Computed values

PET-OMat-S+D3(BJ) (machine-learned potential) run on Ge3SnSiC3 (space group Cm) finished: mixing energy relative to Ge3Si2C3 and Ge3Sn2C3 in the Fmm2 structure = -11.29 meV per atom